| Formula | Case | Method | Result |
|---|---|---|---|
| Ag_4 cluster on Mo(110) with a 1/2 ML (2×1) O overlayer in threefold hollows | most stable flat-lying geometry | r2SCAN+rVV10 | r_min(Ag-Ag) within the cluster 2.57 Å; closest contact with a surface O atom 2.29 Å; net Bader charge of the cluster 0.34 e; μ_spin(cluster), Hirshfeld 0.0 μB; adhesion energy relative to the free cluster frozen in its supported geometry (positive = bound) 5.06 eV |
| Ag_5 adsorbed on pristine CoSi2(111) with an outermost Si-Co-Si trilayer | most stable flat-lying geometry | r2SCAN+rVV10 | r_min(Ag-Ag) within the cluster 2.78 Å; closest contact with a surface Si atom 2.54 Å; net Bader charge of the cluster 0.01 e; μ_spin(cluster), Hirshfeld 0.0 μB; adhesion energy relative to the free cluster frozen in its supported geometry (positive = bound) 10.11 eV |